reaction Ru(CH2CHCHCH2)(PhEt)(g) + 24 H2O(g) → Ru(s) + 12 CO2(g) + 32 H2(g), PhEt: ethylbenzene / ωB97M-V with measured sublimation enthalpies (remark: this method missed its lab check) / reaction enthalpy at 298 K 9.42 eV
reaction MoOCl4(g) + CO(g) → Mo(s) + CO2(g) + 2 Cl2(g) / ωB97M-V with measured sublimation enthalpies (remark: this method missed its lab check) / reaction enthalpy at 298 K 2.19 eV
reaction Rh(CH2CHCHCH2)Cp(g) + 19 O3(g) → Rh(s) + 9 CO2(g) + 9/2 H2(g) + 19 O2(g) + H2O(g) / CCSD(T) with measured sublimation enthalpies / reaction enthalpy at 298 K -70.14 eV